BaPtP2 (space group P2/m), Pd substituting for Pt, 1 in 8 / OFR2 / density of states within about 0.4 eV of the Fermi level: 0.135 states/eV per atom
tetragonal BaZnGe₃ (space group I4mm), Au substituting for Zn (AuZn), 1/5 substitution / r2SCAN / lattice constant a: 4.731 Å / lattice constant c: 10.10 Å / mean distance from the doped site to its 5 nearest neighbours: 2.642 Å / change in volume per atom: 0.267 %
tetragonal InAu₂Sb (space group P4/mmm) / HSE06 / density of states within about 0.2 eV of the Fermi level: 0.348 states/eV per atom / mean Fermi velocity: 11.89 10⁵ m/s
orthorhombic GaAlSe₃ (space group Cmc2₁), freestanding sheet, number of layers: 3 / HSE06+D3 / computed band gap: 2.75 eV
tetragonal WFeCo₂ (space group P4/mmm) / PBEsol / density of states within about 0.4 eV of the Fermi level: 0.982 states/eV per atom
trigonal La₂Fe₃ (space group P3̄m1), (101̄0) slab, 7.0 Å thick / HSE06 / computed band gap: 0.00 eV
monoclinic Ge₈S₃Se₃Te₂ (space group Cm) / rVV10 / energy of formation: -0.25 eV/atom
orthorhombic PdAl₃ (space group Pnma), (100) slab, 6.7 Å thick / r2SCAN+D3(BJ) / work function: 4.09 eV
trigonal MgCdZnSe₃ (space group P3m1), (112̄0) slab, 4.2 Å thick / PBEsol / ionization energy: 5.96 eV
CaLa4Te5 (space group I4/m), P substituting for Te (next to 1 Ca and 5 La), 1 in 15 / r2SCAN / lattice constant a: 10.19 Å / lattice constant c: 6.441 Å / mean distance from the doped site to its 6 nearest neighbours: 2.963 Å / change in volume per atom: -1.217 %
hcp nickel, (101̄1) slab, 3.7 Å thick / PBEsol+SOC / net moment: 0.70 μB/atom
Ti2Pt9Ge (space group P4/mmm), Cu substituting for Pt (site 1 of 4), 1 in 18 / PBEsol / substitution energy: 0.30 eV